DFT results

At the DFT-PBEsol level, a 3-atom Ru cluster on bare α-Al2O3(0001) (lowest form found, unreacted with the surface) (remark: the same calculation in r2SCAN+rVV10 missed its lab check; the flat form isn't level) shows an energy gain per atom on clustering of isolated adatoms (positive if clustering is favorable) of 2.06 eV, a ΔE for detaching one adatom to infinite separation on the surface of 2.91 eV, a formation energy per atom with respect to bulk metal of 3.51 eV and an energy released per atom on forming the adsorbed cluster from free gas-phase atoms (positive if exothermic) of 4.26 eV. At the RPBE level, a 3-atom Rh cluster on bare tetragonal W2N(001), of the β-Mo2N type (lowest form found, including any reaction with the surface) (remark: the same calculation in r2SCAN+rVV10 missed its lab check; it reacts with the surface, and a lower structure may well be missing; the surface is metastable, as it has a lower form) shows an energy gain per atom on clustering of isolated adatoms (positive if clustering is favorable) of 0.22 eV, a formation energy per atom with respect to bulk metal of -0.43 eV and an energy released per atom on forming the adsorbed cluster from free gas-phase atoms (positive if exothermic) of 5.41 eV. According to r2SCAN+rVV10, Cu(111)-supported Nb6 cluster (lowest-lying isomer found, unreacted with the support) (remark: this method missed its lab check; a larger cell may hold a lower, longer shape) has an energy gain per atom on clustering of isolated adatoms (positive if clustering is favorable) of 1.90 eV, a ΔE for detaching one adatom to infinite separation on the surface of 2.33 eV, a formation energy per atom with respect to bulk metal of 1.43 eV, an energy released per atom on forming the adsorbed cluster from free gas-phase atoms (positive if exothermic) of 5.33 eV, an energy cost of dividing into two surface-bound clusters with 4 and 2 atoms of 2.04 eV and an energy cost of dividing into two surface-bound clusters with 3 and 3 atoms of 2.32 eV. According to r2SCAN+rVV10, Al_4 on single-layer WSe2 (lowest-lying isomer found, unreacted with the support) (remark: this method missed its lab check; the program warned about an electronic state) has an energy gain per atom on clustering of isolated adatoms (positive if clustering is favorable) of 1.02 eV and a ΔE for detaching one adatom to infinite separation on the surface of 1.89 eV. At the r2SCAN+rVV10 level, Ni_3/MgO(100) (clean surface) (lowest-lying isomer found, unreacted with the support) (remark: this method missed its lab check) shows an energy gain per atom on clustering of isolated adatoms (positive if clustering is favorable) of 1.05 eV, a ΔE for detaching one adatom to infinite separation on the surface of 1.54 eV, a formation energy per atom with respect to bulk metal of 2.26 eV and an energy released per atom on forming the adsorbed cluster from free gas-phase atoms (positive if exothermic) of 2.59 eV. At the r2SCAN+rVV10 level, Pt_2 on clean monoclinic HfO2(-111) (lowest-lying isomer found, unreacted with the support) (remark: this method missed its lab check; rests on an intact structure that is metastable against reacting with the surface; a lower structure may have been missed) shows an energy gain per atom on clustering of isolated adatoms (positive if clustering is favorable) of 0.78 eV and a ΔE for detaching one adatom to infinite separation on the surface of 1.55 eV. At the rev-vdW-DF2 level, a 2-atom Rh cluster on α-cristobalite SiO2(101) with 4.9 Cl per nm² (lowest form found, unreacted with the surface) (remark: the same calculation in r2SCAN+rVV10 missed its lab check; rests on an intact structure that is metastable against reacting with the surface; the flat form may be barely stable, or a saddle) shows an energy gain per atom on clustering of isolated adatoms (positive if clustering is favorable) of 0.55 eV, a ΔE for detaching one adatom to infinite separation on the surface of 1.11 eV, a formation energy per atom with respect to bulk metal of 3.90 eV and an energy released per atom on forming the adsorbed cluster from free gas-phase atoms (positive if exothermic) of 2.21 eV. According to DFT-PBEsol, Ti(0001)-supported W4 cluster (lowest-lying isomer found, unreacted with the support) (remark: the same calculation in r2SCAN+rVV10 missed its lab check; includes a change of the slab's own moment; the program warned about an electronic state; the slab's magnetism may be an artefact) has an energy gain per atom on clustering of isolated adatoms (positive if clustering is favorable) of 0.90 eV. At the DFT-PBEsol level, Cu_3/β-Si3N4(10-10) with surface NH2 and NH densities of 4.5 and 4.5 nm⁻², respectively (lowest-lying isomer found, unreacted with the support) (remark: the same calculation in r2SCAN+rVV10 missed its lab check; may include a change of the surface itself) shows an energy gain per atom on clustering of isolated adatoms (positive if clustering is favorable) of 1.15 eV. According to DFT-PBEsol, a cluster of 2 Ag atoms on a 4H-SiC(0001) surface whose top-layer Si atoms are each terminated by a single H (lowest-lying isomer found, unreacted with the support) (remark: the same calculation in r2SCAN+rVV10 missed its lab check) has an energy gain per atom on clustering of isolated adatoms (positive if clustering is favorable) of 0.88 eV, a ΔE for detaching one adatom to infinite separation on the surface of 1.76 eV, a formation energy per atom with respect to bulk metal of 1.81 eV and an energy released per atom on forming the adsorbed cluster from free gas-phase atoms (positive if exothermic) of 1.28 eV. According to HSE06+D3(BJ)//r2SCAN+rVV10, Ti_2 on single-layer WS2 (lowest-lying isomer found, unreacted with the support) (remark: the same calculation in r2SCAN+rVV10 missed its lab check; rests on an intact structure that is metastable against reacting with the surface) has an energy gain per atom on clustering of isolated adatoms (positive if clustering is favorable) of 0.54 eV, a ΔE for detaching one adatom to infinite separation on the surface of 1.07 eV and an energy released per atom on forming the adsorbed cluster from free gas-phase atoms (positive if exothermic) of 2.38 eV. According to RPBE, Al4 on θ-TaN(0001) terminated by a full NH layer in place of the next N (lowest-lying isomer found, unreacted with the support) (remark: the same calculation in r2SCAN+rVV10 missed its lab check; rests on an intact structure that is metastable against reacting with the surface; an idealized termination) has an energy gain per atom on clustering of isolated adatoms (positive if clustering is favorable) of -0.40 eV, a ΔE for detaching one adatom to infinite separation on the surface of -0.54 eV, a formation energy per atom with respect to bulk metal of 0.60 eV, an energy released per atom on forming the adsorbed cluster from free gas-phase atoms (positive if exothermic) of 2.56 eV and an energy cost of dividing into two surface-bound clusters with 2 and 2 atoms of -0.28 eV. According to HSE06+D3(BJ)//r2SCAN+rVV10, a 2-atom W nanocluster on NH2- and H-functionalized Si(100)-(2×1) (one of each per dimer, all NH2 along one edge of the row) (lowest-energy configuration found, surface reaction allowed) (remark: the same calculation in r2SCAN+rVV10 missed its lab check; an atom lies within the surface; may include a change of the surface itself; includes the cost of raising sunken adatoms to the surface; it reacts with the surface, and a lower structure may well be missing; the program warned about an electronic state) has an energy gain per atom on clustering of isolated adatoms (positive if clustering is favorable) of 0.89 eV. According to RPBE, Ru(0001)-supported Au2 cluster (lowest-lying isomer found, unreacted with the support) (remark: the same calculation in r2SCAN+rVV10 missed its lab check) has an energy gain per atom on clustering of isolated adatoms (positive if clustering is favorable) of -0.01 eV, a ΔE for detaching one adatom to infinite separation on the surface of -0.01 eV, a formation energy per atom with respect to bulk metal of -0.29 eV and an energy released per atom on forming the adsorbed cluster from free gas-phase atoms (positive if exothermic) of 2.74 eV. According to r2SCAN+rVV10, a 6-atom nickel nucleus on the graphene surface (lowest-lying isomer found, unreacted with the support) (remark: this method missed its lab check) has an energy gain per atom on clustering of isolated adatoms (positive if clustering is favorable) of 1.52 eV, a ΔE for detaching one adatom to infinite separation on the surface of 2.51 eV, a formation energy per atom with respect to bulk metal of 2.14 eV, an energy released per atom on forming the adsorbed cluster from free gas-phase atoms (positive if exothermic) of 2.71 eV, an energy cost of dividing into two surface-bound clusters with 4 and 2 atoms of 2.63 eV and an energy cost of dividing into two surface-bound clusters with 3 and 3 atoms of 2.74 eV. According to DFT-PBEsol, Pd_6/AlN(10-10) (clean surface) (lowest-lying isomer found, unreacted with the support) (remark: the same calculation in r2SCAN+rVV10 missed its lab check; a larger cell may hold a lower, longer shape) has an energy gain per atom on clustering of isolated adatoms (positive if clustering is favorable) of 0.62 eV, a ΔE for detaching one adatom to infinite separation on the surface of 1.04 eV, a formation energy per atom with respect to bulk metal of 0.77 eV, an energy released per atom on forming the adsorbed cluster from free gas-phase atoms (positive if exothermic) of 3.68 eV, an energy cost of dividing into two surface-bound clusters with 4 and 2 atoms of 1.70 eV and an energy cost of dividing into two surface-bound clusters with 3 and 3 atoms of 1.88 eV.